Computed values

We ran HSE12s on RbAmO₂F₂ [R3̄m, no. 166] and found that its magnetization M is 0.67 Bohr magnetons per atom.